Simulation summary

- monoclinic Cu2HgSiSe3S (Cm, no. 8), neutral Cu vacancy: r2SCAN with the RPA's correction copper vacancy energy E_vac with the random-phase approximation (RPA) correction 0.62 eV
- CuAgZn2 (P4/mmm), neutral Cu vacancy: r2SCAN with the RPA's correction copper vacancy energy E_vac with the random-phase approximation (RPA) correction 0.42 eV
- monoclinic CuPt2S4 (P2/m, no. 10), neutral Cu vacancy: r2SCAN with the RPA's correction copper vacancy energy E_vac with the random-phase approximation (RPA) correction 1.21 eV